{"compound": "MgZnO2 in space group Pmc2₁ with 3.12% Sb substitution on the Zn sublattice, 6.6×10²⁰ cm⁻³", "system": "ordered alloy, periodic array of neutral dopants, at the undoped r2SCAN lattice, site symmetry m", "method": "r2SCAN", "remark": "the same calculation in HSE06 missed its lab check; another form is close in energy, and other methods may prefer it", "change from spin-orbit coupling in the optical effective mass (undoped host with as many electrons in rigid bands) [%]": 0.0}
{"compound": "F-43m SiGe host with cadmium incorporated at 3.12% of the germanium lattice positions (7.3×10²⁰ cm⁻³)", "system": "neutral dopants arranged periodically in an ordered alloy, cell fixed to the undoped r2SCAN cell", "method": "r2SCAN", "remark": "the same calculation in HSE06 missed its lab check", "change from spin-orbit coupling in the optical effective mass (undoped host with as many holes in rigid bands) [%]": 5}
{"compound": "F-43m GaSb host with carbon incorporated at 3.12% of the antimony lattice positions (5.5×10²⁰ cm⁻³)", "system": "periodically arranged neutral dopants, cell fixed to the undoped r2SCAN+rVV10 one", "method": "r2SCAN", "remark": "the same calculation in HSE06 missed its lab check", "change from spin-orbit coupling in the optical effective mass (undoped host with as many holes in rigid bands) [%]": 27}
{"compound": "Si_In-substituted γ-InSe (R3m) at an Si fraction of 2% on the In site, 3.4×10²⁰ cm⁻³", "system": "bulk layered crystal, periodic array of neutral dopants, site beside 3 Se and 1 In (in its layer's lower half, along z), at the undoped r2SCAN+rVV10 lattice, site symmetry 3m", "method": "r2SCAN on r2SCAN+rVV10 geometries", "remark": "the same calculation in HSE06 missed its lab check; another form is close in energy, and other methods may prefer it", "change from spin-orbit coupling in the optical effective mass (undoped host with as many electrons in rigid bands) [%]": 0.0}